{"compound": "RhPd4Zn5", "space_group": "P4/mmm", "method": "DFT-LDA", "D(E) averaged from about 0.2 eV below to about 0.2 eV above E_F [states/eV per atom]": 0.277}